{"formula": "Sr3BiAlO6", "sg": "P21/c", "xc": "r²SCAN", "remark": "without LO-TO splitting", "top zone-centre optical mode [cm^-1]": 770}